Relaxed structures from a DFT study of Fe on Al's site at the Al core of the 30° Shockley partial in AlAs (F-43m)

They can include metastable forms and reference structures, such as a clean host or a free molecule. Learned potentials proposed many of the starting structures, and made any amorphous part.

The defect in the dipole's cell (Al287As288Fe, charge +1, net moment 4 μB), relaxed in r2SCAN:
576
Lattice="21.4726 -19.6914 0.9582 20.3661 19.6914 -0.876 0 0 16.0645" pbc="T T T"
As 12.513 9.417 -0.375
Al 14.85 10.226 -0.256
Al 28.768 10.237 -0.317
As 17.217 6.142 -0.203
As 24.185 6.133 -0.171
Al 19.541 6.953 -0.17
Al 26.494 6.952 -0.228
As 19.513 9.41 -0.189
As 26.464 9.406 -0.235
Al 21.833 10.225 -0.183
As 14.877 12.691 -0.236
As 21.834 12.683 -0.152
Al 17.21 13.507 -0.161
Al 24.148 13.499 -0.182
As 21.945 2.856 -0.085
Al 17.286 3.688 -0.134
Al 24.252 3.678 -0.11
As 17.276 15.969 -0.078
As 24.17 15.958 -0.108
Al 19.61 16.805 -0.052
Al 15.239 0.417 0.041
Al 22.073 0.401 0.041
As 12.995 -0.46 0.126
Al 26.922 -2.864 0.24
Al 13.017 -2.923 0.279
As 29.343 -6.953 0.388
As 31.694 -3.592 0.388
Al 10.744 -6.307 0.46
Al 31.669 -6.086 0.481
As 10.78 -3.896 0.467
As 8.402 -7.013 0.589
Al 6.103 -2.901 0.705
Al 34.063 -2.846 0.791
As 6.15 -0.428 0.845
Al 3.911 0.444 0.95
As 34.276 -0.396 1.135
As 41.283 -0.423 1.054
Al 38.987 0.414 1.109
As 4.237 2.887 1.2
Al 6.597 3.686 1.269
As 6.654 6.146 1.372
Al 34.583 3.774 1.45
As 34.596 6.216 1.498
Al 9 6.932 1.555
Al 11.346 10.258 1.611
As 11.441 2.819 1.664
As 32.271 3.035 1.671
As 13.707 6.138 1.71
Al 29.95 7.015 1.653
As 29.939 9.458 1.674
As 9.597 -0.614 1.752
Al 13.764 3.679 1.786
Al 27.704 3.699 1.833
As 20.706 6.134 1.846
As 27.659 6.154 1.776
Al 23.021 6.95 1.836
Al 16.039 6.954 1.792
As 16.022 9.415 1.765
As 22.992 9.406 1.822
Al 18.35 10.228 1.818
Al 25.305 10.221 1.781
As 18.365 12.689 1.849
As 25.299 12.676 1.81
As 18.457 2.862 1.896
As 25.413 2.86 1.905
Al 20.774 3.678 1.91
Al 20.689 13.508 1.867
As 20.741 15.969 1.949
Al 23.061 16.803 1.928
Al 25.564 0.406 2.023
Fe 32.284 0.673 1.979
As 16.307 -0.414 2.104
As 23.261 -0.421 2.051
As 30.178 -0.403 2.121
Al 11.787 0.404 2.053
Al 18.61 0.41 2.059
As 18.769 -16.815 2.19
Al 21.085 -15.983 2.157
As 21.147 -13.524 2.239
As 21.084 -3.69 2.185
Al 16.44 -2.871 2.211
Al 23.401 -2.876 2.191
Al 16.542 -12.679 2.295
Al 23.471 -12.705 2.251
As 16.536 -10.227 2.326
As 23.494 -10.244 2.281
Al 18.851 -9.416 2.281
Al 25.822 -9.431 2.327
As 18.826 -6.96 2.267
As 25.817 -6.967 2.302
Al 14.182 -6.164 2.347
Al 21.143 -6.147 2.252
As 14.141 -3.705 2.307
As 28.113 -3.684 2.288
Al 28.146 -6.151 2.373
Al 9.565 -3.016 2.393
Al 30.446 -2.855 2.352
As 30.495 -10.281 2.471
Al 11.895 -9.447 2.458
As 11.881 -7.001 2.492
As 32.838 -6.952 2.517
Al 7.24 -6.206 2.609
Al 35.183 -6.169 2.719
As 7.255 -3.755 2.663
Al 7.5 0.415 2.732
As 35.239 -3.703 2.795
Al 37.593 -2.891 2.892
As 2.842 -0.424 2.968
Al 0.552 0.42 3.022
As 37.805 -0.431 3.091
Al 35.522 0.414 3.127
As 7.82 2.824 3.262
As 35.689 2.876 3.418
Al 33.435 7.002 3.527
Al 10.19 3.59 3.606
As 10.182 6.074 3.592
As 12.513 9.414 3.643
Al 31.095 3.841 3.661
As 31.101 6.265 3.659
Al 12.512 6.937 3.696
Al 28.777 10.248 3.697
As 14.944 2.857 3.834
As 28.85 2.886 3.847
As 17.212 6.133 3.815
As 24.188 6.138 3.844
Al 19.537 6.949 3.848
Al 26.494 6.966 3.788
As 19.515 9.408 3.828
As 26.469 9.42 3.78
Al 14.847 10.232 3.762
Al 21.836 10.226 3.834
As 14.868 12.7 3.783
Al 24.164 13.509 3.835
As 21.945 2.858 3.928
Al 17.276 3.675 3.887
Al 24.247 3.682 3.905
As 21.847 12.688 3.864
Al 17.203 13.509 3.857
As 17.258 15.971 3.944
As 24.219 15.974 3.907
Al 22.094 0.404 4.046
Al 28.926 0.426 4.045
Al 19.591 16.802 3.966
As 19.797 -0.42 4.061
As 26.662 -0.431 4.078
Al 15.085 0.409 4.079
As 22.224 -16.811 4.161
Al 17.628 -15.981 4.214
Al 24.555 -15.983 4.174
As 17.609 -3.696 4.215
As 24.576 -3.699 4.223
Al 19.915 -2.874 4.184
As 12.748 -0.428 4.19
As 17.675 -13.521 4.29
As 24.627 -13.524 4.262
Al 19.991 -12.7 4.255
Al 26.961 -12.712 4.329
As 20.004 -10.241 4.287
As 26.994 -10.246 4.348
Al 15.377 -9.426 4.346
Al 22.325 -9.426 4.286
As 15.355 -6.974 4.339
As 22.307 -6.967 4.269
Al 17.664 -6.152 4.277
Al 24.632 -6.158 4.296
Al 12.958 -2.883 4.299
Al 26.897 -2.88 4.262
As 13.069 -10.251 4.435
As 29.34 -6.958 4.407
As 31.698 -3.625 4.411
Al 29.329 -9.435 4.456
Al 10.69 -6.147 4.485
Al 31.672 -6.114 4.5
As 10.646 -3.657 4.498
As 8.395 -6.992 4.605
Al 6.176 -2.899 4.717
Al 34.062 -2.879 4.796
As 6.437 -0.434 4.812
Al 4.096 0.412 4.937
As 34.328 -0.421 5.123
As 41.203 -0.424 5.079
Al 38.91 0.419 5.14
Al 32.176 0.662 5.071
As 4.268 2.869 5.207
Al 6.616 3.675 5.268
Al 34.58 3.756 5.446
As 6.663 6.139 5.376
As 34.586 6.199 5.518
As 32.261 3.01 5.622
Al 9.005 6.931 5.565
Al 11.348 10.257 5.629
As 11.398 2.789 5.706
As 13.695 6.12 5.731
Al 29.942 7.021 5.689
As 29.936 9.461 5.694
Al 13.742 3.654 5.813
Al 27.685 3.708 5.845
As 27.65 6.161 5.794
Al 16.031 6.944 5.808
As 16.019 9.408 5.778
As 22.991 9.403 5.839
Al 18.348 10.224 5.832
Al 25.304 10.216 5.8
As 25.294 12.67 5.832
As 18.463 2.861 5.911
As 25.398 2.861 5.923
Al 20.778 3.677 5.928
As 20.708 6.133 5.862
Al 23.023 6.948 5.853
As 18.366 12.686 5.86
Al 20.69 13.508 5.878
Al 23.066 16.808 5.929
As 30.204 -0.395 6.018
Al 18.625 0.408 6.044
As 20.746 15.969 5.953
As 16.328 -0.422 6.057
As 23.223 -0.428 6.083
Al 25.511 0.406 6.069
As 18.749 -16.814 6.213
Al 21.07 -15.983 6.178
As 21.076 -3.695 6.208
Al 16.44 -2.877 6.21
Al 23.39 -2.881 6.213
As 21.14 -13.523 6.257
Al 16.533 -12.687 6.313
Al 23.463 -12.7 6.269
As 16.53 -10.234 6.348
As 23.491 -10.241 6.298
Al 18.846 -9.421 6.301
Al 25.82 -9.429 6.346
As 18.82 -6.965 6.289
As 25.817 -6.966 6.319
Al 14.186 -6.17 6.347
Al 21.137 -6.152 6.272
As 14.142 -3.714 6.284
As 28.113 -3.679 6.303
Al 11.66 0.39 6.273
Al 11.894 -9.453 6.443
As 11.883 -7.008 6.439
Al 28.146 -6.148 6.392
Al 30.444 -2.845 6.35
As 30.497 -10.282 6.485
As 32.838 -6.955 6.541
Al 7.236 -6.218 6.638
Al 9.538 -3.012 6.631
Al 35.176 -6.153 6.741
As 7.233 -3.772 6.718
As 35.217 -3.68 6.832
Al 37.574 -2.878 6.915
As 2.866 -0.416 6.91
Al 0.567 0.42 6.985
Al 7.37 0.439 6.955
As 37.71 -0.412 7.124
Al 35.406 0.454 7.243
As 9.542 -0.606 7.254
As 7.782 2.859 7.3
As 35.648 2.9 7.451
Al 33.426 7.006 7.548
Al 10.167 3.608 7.636
As 10.174 6.087 7.611
Al 31.099 3.755 7.68
As 31.113 6.203 7.661
Al 12.509 6.94 7.713
As 12.514 9.416 7.66
Al 28.768 10.236 7.718
As 14.968 2.859 7.848
As 28.837 2.888 7.848
As 17.218 6.141 7.83
Al 26.491 6.954 7.814
As 19.514 9.409 7.844
As 26.463 9.407 7.801
Al 14.849 10.232 7.774
As 14.874 12.7 7.791
Al 17.288 3.687 7.9
Al 24.249 3.678 7.933
As 24.184 6.133 7.865
Al 19.542 6.952 7.864
Al 21.834 10.223 7.851
As 21.835 12.682 7.88
Al 17.209 13.512 7.867
Al 24.149 13.498 7.852
As 17.271 15.974 7.947
As 24.171 15.957 7.925
Al 28.995 0.447 7.994
As 21.943 2.854 7.951
Al 19.606 16.807 7.975
As 19.758 -0.418 8.088
As 26.712 -0.419 8.063
Al 15.242 0.416 8.075
Al 22.065 0.399 8.08
As 22.23 -16.812 8.167
Al 17.604 -15.984 8.235
Al 24.562 -15.985 8.177
As 17.59 -3.691 8.233
As 24.58 -3.696 8.238
Al 19.901 -2.873 8.203
As 12.997 -0.461 8.159
As 17.667 -13.524 8.309
As 24.63 -13.526 8.269
Al 19.985 -12.703 8.273
Al 26.966 -12.722 8.338
As 20.003 -10.244 8.304
Al 22.324 -9.427 8.304
As 22.309 -6.968 8.285
Al 24.632 -6.155 8.312
Al 17.652 -6.149 8.295
Al 13.017 -2.924 8.312
Al 26.9 -2.871 8.277
As 26.995 -10.254 8.362
Al 15.364 -9.423 8.364
As 15.338 -6.967 8.358
As 29.339 -6.959 8.424
As 31.689 -3.609 8.423
As 13.049 -10.232 8.451
Al 29.329 -9.437 8.471
Al 10.745 -6.308 8.493
Al 31.667 -6.098 8.515
As 10.78 -3.897 8.5
As 8.402 -7.015 8.622
Al 6.103 -2.902 8.738
Al 34.044 -2.821 8.844
As 6.15 -0.429 8.876
Al 3.911 0.444 8.979
As 41.254 -0.418 9.07
Al 38.949 0.414 9.122
As 34.19 -0.371 9.217
As 4.238 2.886 9.232
Al 6.598 3.686 9.301
As 6.654 6.146 9.404
Al 34.539 3.758 9.498
As 34.585 6.203 9.536
Al 9 6.932 9.588
Al 11.346 10.261 9.645
As 11.442 2.819 9.697
As 32.235 3.016 9.668
As 13.707 6.139 9.744
Al 29.955 7.004 9.691
As 29.941 9.449 9.705
As 9.598 -0.615 9.786
Al 13.765 3.679 9.819
As 27.663 6.145 9.811
Al 16.039 6.955 9.822
As 16.021 9.416 9.794
Al 18.35 10.23 9.848
Al 25.306 10.22 9.818
As 25.299 12.676 9.844
As 18.46 2.861 9.932
As 25.419 2.857 9.943
Al 20.777 3.677 9.949
Al 27.717 3.688 9.888
As 20.708 6.133 9.881
Al 23.024 6.948 9.874
As 22.992 9.405 9.856
As 18.364 12.691 9.877
Al 20.687 13.51 9.897
As 30.078 -0.435 10
As 20.739 15.971 9.976
Al 23.059 16.804 9.958
As 16.31 -0.415 10.139
As 23.257 -0.424 10.09
Al 11.788 0.404 10.086
Al 18.614 0.409 10.098
Al 25.558 0.402 10.072
As 18.751 -16.817 10.219
Al 21.072 -15.986 10.187
As 21.08 -3.693 10.218
Al 16.441 -2.872 10.244
Al 23.396 -2.878 10.227
As 21.141 -13.527 10.27
Al 16.529 -12.686 10.331
Al 23.466 -12.709 10.282
As 23.49 -10.248 10.313
Al 18.846 -9.42 10.314
As 18.823 -6.963 10.3
As 25.81 -6.974 10.334
Al 21.139 -6.149 10.285
As 14.142 -3.706 10.339
As 28.095 -3.696 10.319
Al 32.211 0.667 10.342
As 16.531 -10.233 10.359
Al 25.817 -9.436 10.359
Al 14.182 -6.165 10.38
Al 28.137 -6.156 10.407
Al 9.565 -3.016 10.425
Al 30.415 -2.843 10.36
As 30.496 -10.28 10.504
Al 11.895 -9.451 10.492
As 11.882 -7.004 10.524
As 32.839 -6.949 10.552
Al 7.241 -6.207 10.642
As 7.255 -3.756 10.696
Al 35.183 -6.161 10.75
As 35.24 -3.698 10.828
Al 7.5 0.415 10.764
Al 37.595 -2.886 10.923
As 2.837 -0.422 10.991
Al 0.545 0.421 11.039
As 37.816 -0.43 11.118
Al 35.52 0.381 11.203
As 7.82 2.824 11.295
As 35.666 2.86 11.457
Al 10.189 3.591 11.638
As 10.182 6.074 11.625
Al 33.435 7.002 11.566
Al 31.144 3.826 11.717
As 31.107 6.256 11.695
Al 12.511 6.939 11.729
As 12.513 9.416 11.676
Al 28.781 10.242 11.73
As 17.211 6.135 11.846
Al 26.503 6.959 11.825
As 26.473 9.415 11.814
Al 14.848 10.231 11.791
As 14.87 12.697 11.811
As 14.944 2.857 11.867
As 28.893 2.859 11.878
Al 17.276 3.676 11.919
Al 24.261 3.677 11.946
As 24.194 6.134 11.88
Al 19.537 6.951 11.88
As 19.514 9.41 11.859
Al 21.835 10.228 11.866
As 21.845 12.69 11.895
Al 17.203 13.509 11.888
Al 24.162 13.511 11.866
As 24.216 15.976 11.938
As 21.954 2.857 11.966
As 17.261 15.97 11.973
Al 19.592 16.803 11.996
As 19.808 -0.418 12.1
As 26.7 -0.424 12.11
Al 15.085 0.409 12.112
Al 22.109 0.403 12.093
Al 29 0.385 12.052
As 22.22 -16.81 12.188
Al 17.603 -15.989 12.245
Al 24.552 -15.982 12.203
As 17.612 -3.694 12.248
Al 19.918 -2.873 12.219
As 12.748 -0.429 12.222
As 17.67 -13.526 12.322
As 24.627 -13.523 12.293
Al 19.986 -12.703 12.287
As 20.002 -10.243 12.319
Al 22.323 -9.427 12.318
As 22.307 -6.967 12.301
Al 17.665 -6.15 12.31
Al 24.631 -6.156 12.328
As 24.577 -3.698 12.256
Al 12.959 -2.883 12.332
Al 26.898 -2.874 12.296
Al 26.961 -12.71 12.361
As 26.996 -10.244 12.38
Al 15.378 -9.425 12.379
As 15.357 -6.972 12.372
As 29.345 -6.951 12.437
As 31.707 -3.59 12.427
As 13.072 -10.25 12.468
Al 29.331 -9.429 12.487
Al 10.69 -6.148 12.517
Al 31.674 -6.083 12.526
As 10.646 -3.658 12.53
As 8.396 -6.996 12.637
Al 6.173 -2.899 12.749
Al 34.089 -2.856 12.842
As 6.432 -0.433 12.843
Al 32.294 0.667 12.943
Al 4.09 0.414 12.965
As 41.223 -0.424 13.105
As 34.439 -0.445 13.25
Al 38.936 0.418 13.161
As 4.266 2.87 13.237
Al 6.614 3.676 13.299
As 6.663 6.14 13.408
Al 34.578 3.763 13.493
As 34.6 6.208 13.552
Al 9.004 6.933 13.596
As 11.397 2.789 13.738
As 32.292 3.001 13.695
Al 29.952 7.016 13.72
As 29.939 9.458 13.728
Al 11.345 10.265 13.659
Al 13.74 3.654 13.844
As 13.695 6.12 13.763
As 27.664 6.146 13.826
Al 16.03 6.945 13.839
As 16.018 9.407 13.809
Al 25.305 10.217 13.83
As 18.464 2.862 13.942
Al 27.724 3.687 13.872
As 20.708 6.134 13.893
Al 23.024 6.948 13.883
As 22.991 9.405 13.87
Al 18.347 10.225 13.864
As 18.366 12.686 13.892
As 25.293 12.671 13.863
Al 20.689 13.509 13.91
As 25.426 2.858 13.961
Al 20.779 3.678 13.958
As 20.745 15.97 13.985
Al 23.064 16.809 13.961
As 16.329 -0.42 14.09
As 23.265 -0.42 14.127
As 30.303 -0.358 14.053
Al 18.626 0.409 14.077
Al 25.57 0.403 14.113
As 18.749 -16.812 14.236
Al 21.069 -15.981 14.205
As 21.084 -3.689 14.242
Al 16.441 -2.876 14.243
Al 23.4 -2.876 14.247
As 21.142 -13.522 14.287
Al 16.54 -12.68 14.346
Al 23.465 -12.698 14.299
As 23.494 -10.238 14.329
Al 18.851 -9.416 14.333
As 18.825 -6.959 14.322
As 25.822 -6.961 14.349
Al 21.142 -6.147 14.305
As 14.143 -3.713 14.316
As 28.129 -3.67 14.329
Al 11.658 0.39 14.304
As 16.537 -10.227 14.38
Al 25.823 -9.425 14.377
Al 14.187 -6.169 14.379
Al 28.152 -6.136 14.42
Al 30.455 -2.798 14.367
As 30.497 -10.28 14.517
Al 11.895 -9.451 14.474
As 11.884 -7.006 14.471
As 32.836 -6.944 14.568
Al 7.235 -6.218 14.668
As 7.231 -3.772 14.749
Al 9.537 -3.012 14.662
Al 35.182 -6.168 14.774
As 35.238 -3.707 14.86
Al 37.589 -2.883 14.95
As 2.87 -0.415 14.943
Al 0.573 0.421 15.02
Al 7.366 0.439 14.986
As 37.808 -0.425 15.171
As 9.54 -0.606 15.285
Al 35.526 0.436 15.265
As 7.78 2.859 15.331
As 35.681 2.894 15.482
As 10.173 6.087 15.642
Al 33.434 7.016 15.574
Al 10.166 3.608 15.668
Al 31.14 3.768 15.711
As 31.123 6.215 15.705
Al 12.508 6.941 15.744
As 14.967 2.859 15.879
As 28.876 2.893 15.896
Al 29.114 0.455 16.046
As 19.764 -0.415 16.118
As 26.8 -0.406 16.123
As 22.231 -16.81 16.197
Al 24.563 -15.984 16.208
Al 19.904 -2.87 16.234
Al 17.623 -15.979 16.268
As 17.679 -13.519 16.34
As 24.631 -13.524 16.3
Al 19.994 -12.698 16.305
As 20.01 -10.238 16.336
Al 22.33 -9.421 16.335
As 22.318 -6.961 16.317
Al 17.655 -6.145 16.327
Al 24.642 -6.147 16.343
As 17.593 -3.688 16.265
As 24.597 -3.685 16.27
Al 26.967 -12.719 16.37
As 26.998 -10.251 16.394
Al 15.369 -9.418 16.395
As 15.341 -6.962 16.391
As 13.053 -10.224 16.484
Al 29.331 -9.433 16.502
